Q: What does r2SCAN give for SrIr3Zn2 (space group P6/mmm)?
A: The colour CIELAB (L*) is 87, the colour CIELAB (a*) is -3, the colour CIELAB (b*) is 4 and the colour CIELAB (C*) is 5.

Q: What does r2SCAN give for LaSc4Al5 (space group P4/mmm)?
A: The bulk modulus is 73 GPa.

Q: What does r2SCAN give for TiNbC2 (space group R-3m)?
A: The electrons per atom (filled shells, Ti 3d) is 2.7, the band centre from the Fermi level (filled shells, Ti 3d) is -3.64 eV, the electrons per atom (filled shells, Nb 4d) is 3.9, the electrons per atom (filled shells, C 2p) is 3.3 and the band centre from the Fermi level (filled shells, C 2p) is -3.96 eV.

Q: What does r2SCAN+rVV10 give for Tl2MnCr2Te6 (space group C2/m)?
A: The states at the Fermi level is 0.36 per eV per atom.

Q: What does r2SCAN give for ScZrAuZn (space group Pmm2)?
A: The computed band gap with spin-orbit coupling is 0.00 eV.

Task: estimate the r2SCAN result for Y2MnNiGe4 (space group Amm2).
Answer: mean Bader charge (Y) 1.70 e, mean Bader charge (Mn) 0.16 e, mean Bader charge (Ni) -0.51 e and mean Bader charge (Ge) -0.76 e

Q: What does r2SCAN give for La2CuAu2 (space group C2/m)?
A: The resistivity times mean free path along worst axis is 22.4 ×10⁻¹⁶ Ω m².

Q: What does r2SCAN give for CaPd2Al2 (space group P4/nmm)?
A: The field gradient Vzz (Ca) is 0.80 ×10²¹ V/m², the field gradient's asymmetry (Ca) is 0.00, the quadrupole coupling size (Ca) is 0.791 MHz and the highest NQR line (Ca) is 0.169 MHz.